CH3C(CH2)CH3/Ir(111) by detailed balance with unit sticking on r2SCAN+rVV10//rev-vdW-DF2 (remark: the same calculation in rev-vdW-DF2 missed its lab check on binding energies) => log10(k_des/s⁻¹) at 200 °C 1.7, log10(k_des/s⁻¹) at 300 °C 4.5, log10(k_des/s⁻¹) at 400 °C 6.4
CH3CHCH2/W(110) by detailed balance with unit sticking on rev-vdW-DF2 (remark: this method missed its lab check on binding energies) => log10(k_des/s⁻¹) at 200 °C -1.9, log10(k_des/s⁻¹) at 300 °C 1.5, log10(k_des/s⁻¹) at 400 °C 3.9
Ru(EtCp)(dmpd) adsorbed on Ru(0001), dmpd: 2,4-dimethylpentadienyl by detailed balance with unit sticking on rev-vdW-DF2 (remark: this method missed its lab check on binding energies; an adsorbed state has a lower form, perhaps behind a barrier) => log10(k_des/s⁻¹) at 200 °C 1.3, log10(k_des/s⁻¹) at 300 °C 4.0, log10(k_des/s⁻¹) at 400 °C 6.0
CH3Cl on the Al-terminated (100) surface of RuAl by detailed balance with unit sticking on optB88-vdW//rev-vdW-DF2 (remark: the same calculation in rev-vdW-DF2 missed its lab check on binding energies) => log10(k_des/s⁻¹) at 200 °C 10.8, log10(k_des/s⁻¹) at 300 °C 11.3, log10(k_des/s⁻¹) at 400 °C 11.7
HN(CH3)2/Mo(111) by detailed balance with unit sticking on r2SCAN+rVV10//rev-vdW-DF2 (remark: the same calculation in rev-vdW-DF2 missed its lab check on binding energies) => log10(k_des/s⁻¹) at 200 °C 1.7, log10(k_des/s⁻¹) at 300 °C 4.2, log10(k_des/s⁻¹) at 400 °C 5.9
Al(Me-amd)(CH3)2 adsorbed on Co(0001), Me-amd: N,N'-dimethylacetamidinate by detailed balance with unit sticking on r2SCAN+rVV10//rev-vdW-DF2 (remark: the same calculation in rev-vdW-DF2 missed its lab check on binding energies) => log10(k_des/s⁻¹) at 200 °C 1.3, log10(k_des/s⁻¹) at 300 °C 4.7, log10(k_des/s⁻¹) at 400 °C 7.0
Si-terminated TiSi(210) (lattice constants b < c < a) with adsorbed SiH4 by detailed balance with unit sticking on r2SCAN+rVV10//rev-vdW-DF2 (remark: the same calculation in rev-vdW-DF2 missed its lab check on binding energies) => log10(k_des/s⁻¹) at 200 °C 4.1, log10(k_des/s⁻¹) at 300 °C 6.2, log10(k_des/s⁻¹) at 400 °C 7.6
MoO2I adsorbed on Si-terminated tetragonal MoSi2(112) by detailed balance with unit sticking on RPBE//rev-vdW-DF2 (remark: the same calculation in rev-vdW-DF2 missed its lab check on binding energies; the surface itself rearranges) => log10(k_des/s⁻¹) at 200 °C -19.5, log10(k_des/s⁻¹) at 300 °C -12.8, log10(k_des/s⁻¹) at 400 °C -8.1
AlH3 adsorbate on the Al/Ir-terminated IrAl(110) facet by detailed balance with unit sticking on rev-vdW-DF2 (remark: this method missed its lab check on binding energies; a bond is so stretched that an adsorbate may be little more than its pieces) => log10(k_des/s⁻¹) at 200 °C -22.7, log10(k_des/s⁻¹) at 300 °C -16.0, log10(k_des/s⁻¹) at 400 °C -11.3
AlH3(N(CH3)3)/Rh(111) by detailed balance with unit sticking on rev-vdW-DF2 (remark: this method missed its lab check on binding energies) => log10(k_des/s⁻¹) at 200 °C -25.0, log10(k_des/s⁻¹) at 300 °C -17.7, log10(k_des/s⁻¹) at 400 °C -12.6
Al(N(CH3)2)2I adsorbed on Al-terminated θ-CuAl2(001) by detailed balance with unit sticking on r2SCAN+rVV10//rev-vdW-DF2 (remark: the same calculation in rev-vdW-DF2 missed its lab check on binding energies) => log10(k_des/s⁻¹) at 200 °C -11.8, log10(k_des/s⁻¹) at 300 °C -6.2, log10(k_des/s⁻¹) at 400 °C -2.3
Si3H8 adsorbed on Sc/Si-terminated ScSi(010) (axes c < a < b) by detailed balance with unit sticking on optB88-vdW//rev-vdW-DF2 (remark: the same calculation in rev-vdW-DF2 missed its lab check on binding energies; some starts fell apart, so it may be short-lived) => log10(k_des/s⁻¹) at 200 °C -4.3, log10(k_des/s⁻¹) at 300 °C -0.1, log10(k_des/s⁻¹) at 400 °C 2.8
SiI2 adsorbed on Co/Si-terminated CoSi(100) by detailed balance with unit sticking on rev-vdW-DF2 (remark: this method missed its lab check on binding energies; some starts fell apart, so it may be short-lived) => log10(k_des/s⁻¹) at 200 °C -20.0, log10(k_des/s⁻¹) at 300 °C -13.5, log10(k_des/s⁻¹) at 400 °C -9.0
SiH2I2* on NiSi(010) (Ni/Si termination, cell with b < a < c) by detailed balance with unit sticking on r2SCAN+rVV10//rev-vdW-DF2 (remark: the same calculation in rev-vdW-DF2 missed its lab check on binding energies; some starts fell apart, so it may be short-lived) => log10(k_des/s⁻¹) at 200 °C 1.7, log10(k_des/s⁻¹) at 300 °C 4.4, log10(k_des/s⁻¹) at 400 °C 6.2
SiH3I on the Si-terminated (111) surface of CoSi2 by detailed balance with unit sticking on optB88-vdW//rev-vdW-DF2 (remark: the same calculation in rev-vdW-DF2 missed its lab check on binding energies) => log10(k_des/s⁻¹) at 200 °C 11.2, log10(k_des/s⁻¹) at 300 °C 11.8, log10(k_des/s⁻¹) at 400 °C 12.3
SiCl3CH2CHCH2 adsorbed at the (011) face of PtSi with Si termination (axis convention b < a < c) by detailed balance with unit sticking on rev-vdW-DF2 (remark: this method missed its lab check on binding energies) => log10(k_des/s⁻¹) at 200 °C 1.0, log10(k_des/s⁻¹) at 300 °C 4.2, log10(k_des/s⁻¹) at 400 °C 6.4
HI adsorbed on Si-terminated HfSi(210) (axes b < c < a) by detailed balance with unit sticking on optB88-vdW//rev-vdW-DF2 (remark: the same calculation in rev-vdW-DF2 missed its lab check on binding energies) => log10(k_des/s⁻¹) at 200 °C 7.3, log10(k_des/s⁻¹) at 300 °C 8.6, log10(k_des/s⁻¹) at 400 °C 9.5
CH3CHO adsorbed at the Ru/Si-terminated (110) face of CsCl-type RuSi by detailed balance with unit sticking on optB88-vdW//rev-vdW-DF2 (remark: the same calculation in rev-vdW-DF2 missed its lab check on binding energies) => log10(k_des/s⁻¹) at 200 °C 9.6, log10(k_des/s⁻¹) at 300 °C 11.0, log10(k_des/s⁻¹) at 400 °C 11.9
NO adsorbed on Si-terminated C49-TiSi2(021) (axes a < c < b) by detailed balance with unit sticking on r2SCAN+rVV10//rev-vdW-DF2 (remark: the same calculation in rev-vdW-DF2 missed its lab check on binding energies; the surface itself rearranges) => log10(k_des/s⁻¹) at 200 °C -11.1, log10(k_des/s⁻¹) at 300 °C -6.2, log10(k_des/s⁻¹) at 400 °C -2.8
Si3H8 adsorbed on Si-terminated Mo3Si(110) by detailed balance with unit sticking on rev-vdW-DF2 (remark: this method missed its lab check on binding energies) => log10(k_des/s⁻¹) at 200 °C -3.7, log10(k_des/s⁻¹) at 300 °C 0.3, log10(k_des/s⁻¹) at 400 °C 3.1
SiHCl3 on the Si-terminated (111) surface of NiSi2 by detailed balance with unit sticking on r2SCAN+rVV10//rev-vdW-DF2 (remark: the same calculation in rev-vdW-DF2 missed its lab check on binding energies) => log10(k_des/s⁻¹) at 200 °C 12.2, log10(k_des/s⁻¹) at 300 °C 12.7, log10(k_des/s⁻¹) at 400 °C 13.1
cyclo[CH2CH2CH2CH2CH2]* on Al/Rh-terminated RhAl(110) by detailed balance with unit sticking on optB88-vdW//rev-vdW-DF2 (remark: the same calculation in rev-vdW-DF2 missed its lab check on binding energies) => log10(k_des/s⁻¹) at 200 °C 9.6, log10(k_des/s⁻¹) at 300 °C 10.7, log10(k_des/s⁻¹) at 400 °C 11.5
atomic Cl on the mixed Al/Co-terminated CoAl(110) surface by detailed balance with unit sticking on optB88-vdW//rev-vdW-DF2 (remark: the same calculation in rev-vdW-DF2 missed its lab check on binding energies) => log10(k_des/s⁻¹) at 200 °C -25.0, log10(k_des/s⁻¹) at 300 °C -18.1, log10(k_des/s⁻¹) at 400 °C -13.3
TaI4 on the Al-terminated (110) surface of Al3Ta by detailed balance with unit sticking on optB88-vdW//rev-vdW-DF2 (remark: the same calculation in rev-vdW-DF2 missed its lab check on binding energies) => log10(k_des/s⁻¹) at 200 °C -18.4, log10(k_des/s⁻¹) at 300 °C -12.1, log10(k_des/s⁻¹) at 400 °C -7.7